Computed values

Compound & Symmetry & Case & Theory & Remark & Result \\
\hline
non-crystalline InGaZnO₄ & - & In atom (bonded to 5 O; 3.99 Å from the defect) at an O vacancy (charge +2; the missing O was bonded to 2 In, 1 Ga and 1 Zn; nearest metals In at 2.3 Å, Zn at 2.4 Å, In at 2.5 Å, Ga at 2.8 Å and Zn at 3.3 Å) & LAK on r²SCAN geometries & such values missed their lab check, which had only other elements; a learned potential made the glass & quadrupole coupling C_Q of ¹¹⁵In -162 MHz \\
reaction SiHFBr₂(g) + e⁻ → SiFBr₂(g) + H⁻(g) & - & - & CCSD(T)//ωB97X-D3(BJ) & not checked against measurements & thermochemical threshold energy at 0 K 3.20 eV \\
cubic W & Im3̄m & Mo_{W} & LAK + defect scattering theory & spin-orbit coupling would change it & residual resistivity in the dilute limit 0.096 μΩ cm per at.% \\
amorphous HfO₂ surface bearing 6.7 OH groups per nm² & - & reaction [C6H6N]* + MoCl5 → Cl* + [C6H6N]MoCl4 at a full inhibitor layer of aniline (bound by aniline + OH* → C6H6N* + H2O; 4.2 per nm²), less one molecule per cell,, 1.19 nm² of surface per supercell & r²SCAN+rVV10 & one patch of a glass that a learned potential made & Bader charge of the reacting Hf atom at the transition state 2.67 e; Bader charge of the reacting N atom at the transition state -1.34 e; Bader charge of the reacting Mo atom at the transition state 1.89 e; Bader charge of the reacting Cl atom at the transition state -0.67 e \\
gaseous PtOCl & - & name: chlorooxoplatinum & binary-encounter-Bethe (BEB) theory on Hartree-Fock orbitals with an ωB97M-V threshold & not checked against measurements; its ionization threshold is unsure; Hartree-Fock's electronic state may differ from DFT's; a ground state's spin is unsure; spin-contaminated & peak total electron-impact ionization cross section 9.26 Å²; electron energy at the peak of the ionization cross section 82 eV \\
one O atom on unsupported pristine single-layer graphene & - & - & transition-state theory on HSE06-D3(BJ) on r²SCAN+rVV10 geometries & not checked against measurements; bonds of the sheet break open; the atom probably desorbs more easily than it passes; rough, by a factor of ten or more; no tunnelling & log10 of the rate of crossing the barrier through the sheet in s⁻¹ (from where it lands, 25 °C) -76.4; log10 of the rate of crossing the barrier through the sheet in s⁻¹ (from where it lands, 400 °C) -26.6 \\
clean Ge(001)-(2×1) & - & reaction BH3(g) → BH2* + H* (dissociative adsorption) at the two atoms of one dimer (bare Ge and bare Ge), slab model with a 2.56 nm² lateral cell & HSE06-D3(BJ)//r²SCAN+rVV10 & r2SCAN+rVV10 missed its lab check on barriers; other bonds change too & reverse barrier 0.18 eV \\
intermediate in the aqueous cleavage of the Ge-O bond of Ge(OH)3-OSiH3 (a cluster model of SiGe's oxide) by OH⁻ & - & 3 further explicit waters, etchant at 1 mol/L, associative path; at this point: adduct & ωB97M-V/SMD//B3LYP-D4 & - & Ge-O Wiberg bond order (bond to the leaving group) 0.55; intrinsic atomic orbital charge on the central Ge 1.71 e; intrinsic atomic orbital charge on the leaving O -1.02 e \\
amorphous Al₂O₃ surface bearing 7.2 OH groups per nm² & - & reaction O-H* + MoF6 → O-MoF5* + HF at a full inhibitor layer of bis(dimethylamino)dimethylsilane (bound by SiMe2(NMe2)2 + H* → SiC4H12N* + C2H7N; 1.8 per nm²), less one molecule per cell,, 1.11 nm² of surface per supercell & r²SCAN+rVV10 & one patch of a glass that a learned potential made; the slab has a lower form & reacting H-F distance at the transition state 1.24 Å; reacting Mo-O distance at the transition state 1.92 Å; reacting O-H distance at the transition state 1.12 Å; reacting Mo-F distance at the transition state 2.62 Å \\
NH₃ on a tetragonal MoSi₂(110) surface terminated by both Mo and Si atoms & - & - & RPBE//rev-vdW-DF2 & the same calculation in rev-vdW-DF2 missed its lab check on binding energies & harmonic free energy of adsorption at 10 Pa (200 °C) 0.43 eV; harmonic free energy of adsorption at 10 Pa (300 °C) 0.64 eV; harmonic free energy of adsorption at 10 Pa (400 °C) 0.86 eV \\
dissociative ionization of gas-phase FSO₃H by electron impact to give SO₂(OH)⁺ + F + 2e⁻ & - & parent molecule: fluorosulfonic acid & CCSD(T)//ωB97X-D3(BJ) & not checked against measurements & thermochemical threshold energy at 0 K 14.08 eV \\
single gas-phase pair of neutral Li and Sc atoms & - & lowest-energy electronic solution found, classical scattering integral over the repulsive part of the pair potential, Li impact on Sc at rest, energy as E_lab & scalar-relativistic r²SCAN & not checked against measurements & nuclear stopping cross section (at 115 eV) 44.3 eV Å²; nuclear stopping cross section (at 346 eV) 60.9 eV Å²; nuclear stopping cross section (at 1154 eV) 78.0 eV Å²; nuclear stopping cross section (at 3463 eV) 80.1 eV Å² \\
Cu₂O(100) model of the Cu native oxide, with 5.6 bridging OH sites per nm² & - & reaction [C2H5O]* + Ru(EtCp)2 → EtCp* + [C2H5O]Ru(EtCp) (Ru(EtCp)2 = bis(ethylcyclopentadienyl)ruthenium) at a full inhibitor layer of ethanol (bound by EtOH + OH* → C2H5O* + H2O; 5.6 per nm²), 1.43 nm² of surface per supercell & optB88-vdW//r²SCAN+rVV10 & not checked against measurements; from a constrained structure, not a true saddle & transition-state energy (relative to the separated reactants) 5.01 eV; activation barrier (from the adsorbed state) 5.79 eV \\
clean Ru(0001) & - & surface Ru atom (bonded to 9 Ru, and to Cl of the adsorbate; level with the adsorbate-free surface's top heavy atom; one of 3 alike) beside reacted SiCl2 (split into ClSi (on Ru) and Cl (on Ru)), θ = 0.99 nm⁻² & r²SCAN+rVV10 & other products may be lower & shortest bond length Ru-Ru 2.58 Å; longest bond length Ru-Ru 2.75 Å; bond length Ru-Cl (to the adsorbate) 2.45 Å \\
Pca21-phase HfO₂ doped with 6.25% La and 6.25% Sc (cation-site basis) and containing 3.12% compensating O vacancies (O-site basis) & - & zero pressure, one Hf₂₈La₂Sc₂O₆₂ SQS & LDA & not checked against measurements & lattice constant a 5.196 Å; lattice constant b 4.993 Å; lattice constant c 5.046 Å \\
silicon nitride wet-etch step in which water, aided by H₃PO₄, cleaves the Si-N bond of the model cluster Si(NH₂)₃-NHSi(NH₂)₃ in aqueous solution & - & 3 extra explicit H2O, [etchant] = 1 M, associative alternative to the lowest pathway found & PBE0-D3(BJ)/SMD//B3LYP-D4 & this method missed its lab check; ωB97M-V's Si-N barriers are far below those from measured etch rates & Gibbs energy barrier at 25 °C (largest rise from the reactants or any minimum reached first) 44.5 kJ/mol \\